Computed values

Within r²SCAN, Y₃Ba₇C₂ (Cmmm) (remark: doubtful: it includes the strain energy of another functional's geometry) is found to have a formation energy from the elements of 0.5 eV atom⁻¹.